Computed values

According to HSE06 hybrid DFT, a defect pair of a N monovacancy and substitutional Sc on the Al site in wurtzite aluminum nitride (charge -1, spin 1, about Cs symmetry, nucleus: Al with 4 N at 1.86 to 1.90 Å, 5.3 Å from the atom with the most spin, mean of 2 alike) has a quadrupole coupling eQVzz/h of ²⁷Al of 2.25 MHz, a field-gradient asymmetry η of 0.83, a net spin on the atom (in its Voronoi cell) of 0.010 electrons, a net s spin on the atom (in its PAW sphere) of 0.003 electrons, a net p spin on the atom (in its PAW sphere) of 0.004 electrons and a net d spin on the atom (in its PAW sphere) of 0.001 electrons.
According to HSE06 hybrid DFT, F on O's site next to F on O's site in theta-Al2O3 [C2/m] (charge +1, spin 1/2, on the O site with 3 Al at a mean 1.83 Å and the O site with 3 Al at a mean 1.79 Å, about C1 symmetry, nucleus: Al with 2 O at 1.76 to 1.77 Å and 2 F at 1.85 to 1.90 Å, with the most spin) (remark: this charge is never the stable one) has a quadrupole coupling eQVzz/h of ²⁷Al of 18.2 MHz, a field-gradient asymmetry η of 0.55, a net spin on the atom (in its Voronoi cell) of 0.328 electrons, a net s spin on the atom (in its PAW sphere) of 0.081 electrons, a net p spin on the atom (in its PAW sphere) of 0.069 electrons and a net d spin on the atom (in its PAW sphere) of 0.016 electrons.